First-principles data

Crystal	Space group	Method	Remark	Result	lab value
tetragonal ordered AgIn0.5Ga0.5Te2	I-4	r2SCAN+rVV10	-	occupation n_4d per Ag atom 9.9; barycentre of the filled part of the Ag 4d band referenced to the valence band edge E_v -3.91 eV; occupation n_5s per In atom 1.1; barycentre of the filled part of the In 5s band referenced to the valence band edge E_v -6.24 eV; occupation n_5p per In atom 1.7; occupation n_4s per Ga atom 1.2	-
monoclinic AgZn3Al intermetallic	Cm	r²SCAN	-	bandwidth of hyperbolic dispersion 0.00 eV; mean interband ε″ (800–2500 nm) 73	-
orthorhombic Nb5Ru6Sn intermetallic	Immm	r²SCAN	-	DOS at the Fermi level 0.84 per eV per atom	-
VPt5P	P4/mmm	r²SCAN	-	magnitude of the spin contribution to the vanadium magnetic moment in the presence of SOC 1.87 Bohr magnetons; total m_s (with SOC) 2.00 μB per formula unit	-
trigonal HfPdPt intermetallic	P-3m1	r²SCAN	-	imaginary dielectric function ε_2 (interband only) at 0.5 eV 72; imaginary dielectric function ε_2 (interband only) at 0.75 eV 26; imaginary dielectric function ε_2 (interband only) at 1 eV 19; imaginary dielectric function ε_2 (interband only) at 1.25 eV 16; imaginary dielectric function ε_2 (interband only) at 1.5 eV 15; imaginary dielectric function ε_2 (interband only) at 2 eV 14	-
trigonal YSc2P3 (yttrium scandium phosphide)	P-3m1	r²SCAN	-	imaginary dielectric function ε_2 (interband only) at 0.5 eV 1.7; imaginary dielectric function ε_2 (interband only) at 0.75 eV 0.32; imaginary dielectric function ε_2 (interband only) at 1 eV 4.9; imaginary dielectric function ε_2 (interband only) at 1.25 eV 15; imaginary dielectric function ε_2 (interband only) at 1.5 eV 15; imaginary dielectric function ε_2 (interband only) at 2 eV 12	-
hexagonal Zr4ZnAlC2 (zirconium zinc aluminum carbide)	P-6m2	r²SCAN	-	mean interband ε″ (800–2500 nm) 27	-
Mg2SnS4	P4122	r²SCAN	-	mean net atomic charge of Mg from Bader analysis 1.69 e; mean net atomic charge of Sn from Bader analysis 1.75 e; mean net atomic charge of S from Bader analysis -1.28 e	-
Ba3NdRu2O9	P63/m	r²SCAN	-	hole effective mass in the ab plane 12 m_e; effective hole mass along the crystallographic c axis 12 m_e	-
Rb2Yb2SbP	P4mm	r2SCAN+rVV10	-	barycentre of the filled part of the Sb 5s band referenced to the valence band edge E_v -9.29 eV; occupation n_5p per Sb atom 4.1; barycentre of the filled part of the Sb 5p band referenced to the valence band edge E_v -2.36 eV; occupation n_3p per P atom 4.1; barycentre of the filled part of the P 3p band referenced to the valence band edge E_v -2.63 eV	-
La5B2N6	C2/m	r²SCAN	-	shear modulus G 72.2 GPa; tensile modulus 184 GPa; Poisson's ratio 0.27; calculated density 6.56 g/cm^3; bulk modulus 134 GPa; universal anisotropy index (5G_V/G_R + K_V/K_R − 6) 0.15	La5B2N6 (monoclinic): density 6.55 g/cm³ (X-ray density)
TiNi3Zn2	P4/mmm	r²SCAN	metallic, and in good metals electrons carry most of the heat	electronic thermal conductivity κ_e at 300 K estimated using the Wiedemann-Franz law 48 W/(m·K); Pugh's ratio B/G 2.77; longitudinal sound velocity 5.56 km s⁻¹; transverse sound velocity 2.74 km s⁻¹; average speed of sound 3.08 km s⁻¹; Debye temperature T_D 399 K; minimum lattice thermal conductivity κ_min 1.2 W/(m·K)	-